crystal & case & functional & remark & log10 of the ratio of the uptake rate on Co(0001) to that on SiOCH at 250 °C & log10 of the ratio of the uptake rate on Co(0001) to that on SiOCH at 350 °C \\
\hline
Co(0001) (bare) versus SiOCH, represented by methylated amorphous SiO$_{2}$ with 2.8 Si–CH$_{3}$ and 1.4 OH per nm² & initial uptake of bis(ethylcyclopentadienyl)ruthenium with no inhibitor, precursor gas at 10 Pa & transition-state theory on optB88-vdW//r2SCAN+rVV10 (no better than guessing on published processes) & r2SCAN+rVV10 missed its lab check on sticking probabilities; first steps on ideal surfaces, not a film's selectivity; one patch of a glass that a learned potential made; the slab may have a lower form; this approach missed its lab check on selectivity; uptake on Co(0001) may be too high; uptake on SiOCH may be too high & 14.1 & 11.1 \\